Within r²SCAN+rVV10//rev-vdW-DF2, the elementary step SiH2CH2CHCH2* → SiHCH2CHCH2* + H* on the Si-terminated (011) surface of PtSi (axes b < a < c) (remark: the same calculation in rev-vdW-DF2 missed its lab check) is found to have an activation energy (E_a) relative to the adsorbed reactant state of 0.22 eV.
Within r²SCAN+rVV10//rev-vdW-DF2, the dissociation of adsorbed SiH3Cl into adsorbed SiH2Cl and H on the Co/Si-terminated CoSi(100) surface (remark: the same calculation in rev-vdW-DF2 missed its lab check; it probably has a faster way to split; the slab's lower magnetic state isn't used) is found to have an activation energy (E_a) relative to the adsorbed reactant state of 0.38 eV and an energy of the activated complex relative to the reactant in the gas phase of -1.40 eV.
Within r²SCAN+rVV10//rev-vdW-DF2, the reaction Mo(CH3NCH2)(N(CH3)2)* → Mo(N(CH3)2)* + CH3NCH2* on Si-terminated tetragonal MoSi2(112) (remark: the same calculation in rev-vdW-DF2 missed its lab check) is found to have an activation energy (E_a) relative to the adsorbed reactant state of 1.38 eV.
Within rev-vdW-DF2, CH2C(ads) → CH2(ads) + C(ads) on W(110) (remark: this method missed its lab check) is found to have an activation energy (E_a) relative to the adsorbed reactant state of 1.21 eV.
cyclo[C(C(CH3)2)CHCHC(CH3)CHCH](ads) → cyclo[C(C(CH2)(CH3))CHCHC(CH3)CHCH](ads) + H(ads) on Ru(10-11) was studied in RPBE//rev-vdW-DF2, where its activation energy (E_a) relative to the adsorbed reactant state equals 0.40 eV.
the formation of acac_ads and H_ads from Hacac_ads on the Mo(111) slab (Hacac: acetylacetone (enol), acac: acetylacetonate) was studied in r²SCAN+rVV10//rev-vdW-DF2 (remark: the same calculation in rev-vdW-DF2 missed its lab check), where its activation energy (E_a) relative to the adsorbed reactant state equals 0.48 eV and its energy of the activated complex relative to the reactant in the gas phase equals -2.41 eV.
Within optB88-vdW//rev-vdW-DF2, the reaction H2* → 2 H* on Al-terminated θ-CuAl2(001) precovered with 15.7 Al per nm² (1.46 nm² cell) (remark: the same calculation in rev-vdW-DF2 missed its lab check on clean surfaces' barriers; a stray imaginary mode, so a lower structure may lie near; the surface itself rearranges) is found to have an activation energy (E_a) relative to the adsorbed reactant state of 0.78 eV.
Within rev-vdW-DF2, the reaction Co(cyclo[CCHCHCHCH])(Cp)* → Co(Cp)* + cyclo[CCHCHCHCH]* on Co(0001) (remark: this method missed its lab check; the saddle has no imaginary mode on a rigid slab) is found to have an activation energy (E_a) relative to the adsorbed reactant state of 0.80 eV.
the dissociation of adsorbed CpH into adsorbed Cp and H on Al/Ir-terminated IrAl(110) was studied in r²SCAN+rVV10//rev-vdW-DF2 (remark: the same calculation in rev-vdW-DF2 missed its lab check), where its activation energy (E_a) relative to the adsorbed reactant state equals 1.06 eV and its energy of the activated complex relative to the reactant in the gas phase equals -1.39 eV.
the reaction Ir(MeCp)(chd)* → Ir(cyclo[CH2CHCHCHCHCH])(MeCp)* + H* on Ir(111) precovered with 1.2 (MeCp) per nm² (1.61 nm² cell, chd: 1,3-cyclohexadiene) was studied in optB88-vdW//rev-vdW-DF2 (remark: the same calculation in rev-vdW-DF2 missed its lab check on clean surfaces' barriers), where its activation energy (E_a) relative to the adsorbed reactant state equals 0.65 eV.
Within r²SCAN+rVV10//rev-vdW-DF2, the reaction MoO2Br* → MoO2* + Br* on Mo/N-terminated β-Mo2N(001) (remark: the same calculation in rev-vdW-DF2 missed its lab check; the barrier may be too low, as DFT didn't follow the whole path) is found to have an activation energy (E_a) relative to the adsorbed reactant state of 0.64 eV.
Within r²SCAN+rVV10//rev-vdW-DF2, CF2* dissociation to CF* + F* at the (111) surface of copper (remark: the same calculation in rev-vdW-DF2 missed its lab check) is found to have an activation energy (E_a) relative to the adsorbed reactant state of 0.64 eV.